| Formula | Symmetry | System | Method | Remark | Result |
|---|---|---|---|---|---|
| IrO2 | P4_2/mnm, no. 136 | P bound to the O vacancy, P next to 3 Ir and 1 O, including the vacancy's formation, P taken from P2 gas, removed O referred to the pure element | RPBE on rescaled r²SCAN geometries | not checked against measurements | solution energy E_sol excluding zero-point energy 1.49 eV; ΔE_sol (with r2SCAN ZPE correction) 1.56 eV |
| Al3Ti | I4/mmm, no. 139 | Be on the Ti site (Be_Ti), rich limits set by the pure elements or spontaneous vacancies, ignoring other compounds | DFT-r2SCAN | not checked against measurements | solution energy of Be under Ti-rich conditions, relative to bulk Be 3.14 eV; solution energy of Be under Al-rich conditions, relative to bulk Be 1.40 eV |
| Ti2AlN | P63/mmc | Ag on Al's site | PBEsol on r²SCAN geometries | not checked against measurements | solution energy of Ag relative to bulk Ag and bulk Al 0.98 eV |
| one W interstitial in FSG (SiOF) with 7% F | - | charge +3, Fermi level at mid-gap, mean over cells' lowest sites | DFT-r2SCAN | not checked against measurements; the glass is a bond-switching model | solution energy with respect to elemental bulk W 10.03 eV; solution energy relative to a free W atom 2.10 eV |
| TaSi2 | P6_222, no. 180 | Cd on the Si site (Cd_Si), rich limits set by the pure elements or spontaneous vacancies, ignoring other compounds | PBEsol on r²SCAN geometries | not checked against measurements | solution energy of Cd under Ta-rich conditions, relative to bulk Cd 1.30 eV; solution energy of Cd under Si-rich conditions, relative to bulk Cd 2.18 eV |
| one additional La atom in a low-density amorphous SiO2 network | - | charge +2, Fermi level at mid-gap, mean over cells' lowest sites | DFT-r2SCAN | not checked against measurements; the glass is a bond-switching model | solution energy with respect to elemental bulk La -0.10 eV; solution energy relative to a free La atom -4.03 eV |
| interstitial Mg in amorphous La2Si2O7 | - | charge +2, Fermi level at mid-gap, mean over cells' lowest sites | r²SCAN+rVV10 on r²SCAN geometries | not checked against measurements; a learned potential made the glass; the glass settled further in some cells | solution energy with respect to elemental bulk Mg -3.78 eV; solution energy relative to a free Mg atom -5.60 eV |
| interstitial Ru in amorphous Sc2O3 | - | charge -1, Fermi level at mid-gap, mean over cells' lowest sites | PBEsol on r²SCAN geometries | not checked against measurements; a learned potential made the glass | solution energy with respect to elemental bulk Ru 4.64 eV; solution energy relative to a free Ru atom -3.12 eV |
| NiSi | Pnma, no. 62 | K on the Ni site (K_Ni), rich limits set by the pure elements or spontaneous vacancies, ignoring other compounds | optB86b-vdW on r²SCAN geometries | not checked against measurements | solution energy of K under Ni-rich conditions, relative to bulk K 6.85 eV; solution energy of K under Si-rich conditions, relative to bulk K 5.87 eV |
| an extra Ni atom in amorphous Hf2Si2O5N2 | - | charge +1, Fermi level at mid-gap, mean over cells' lowest sites | DD-PBE0 on r²SCAN geometries | not checked against measurements; a learned potential made the glass | solution energy relative to a free Ni atom -2.97 eV |
| NbSi2 | P6222 | Cr on Si's site | RPBE on r²SCAN geometries | not checked against measurements | solution energy of Cr relative to bulk Cr and bulk Si 1.86 eV |
| an extra Ir atom in amorphous SiOₓ with x = 1.75 | - | charge -1, Fermi level at mid-gap, mean over cells' lowest sites | PBEsol on r²SCAN geometries | not checked against measurements; the glass is a bond-switching model | solution energy with respect to elemental bulk Ir 2.74 eV; solution energy relative to a free Ir atom -5.63 eV |